Calculated properties

## Be8Cd7PbSn16P32 (P-4), (111) surface
r2SCAN results
surface energy: 0.8 J/m²

## TiMnGe2 (Pbam)
r2SCAN results
formation energy: -0.4 eV per atom

## Gd₃InSi (I4/mcm)
r2SCAN results
formation energy: -0.6 eV per atom

## ZnTiNb2O8 (P2), (11-1) surface
r2SCAN results
surface energy: 1.0 J/m²

## PtAs (P-3m1), interstitial Si
r2SCAN results
binding energy of one added Si atom: -0.77 eV
volume that one added Si atom takes up: 14.3 Å³
change of the cell's net moment with one Si atom added: 0.00 μB

## GeSbSe3 (P-31m)
the study of doping limits (r²SCAN+rVV10, against HSE06's band edges) results
p-type doping limit above the valence-band top: -0.38 eV

## Zn₂SnGeN₄ (Pc)
r2SCAN results
calculated band gap: 1.3 eV

## MgSc6S8 (P-1), (1-20) surface
r2SCAN results
work function: 3.0 eV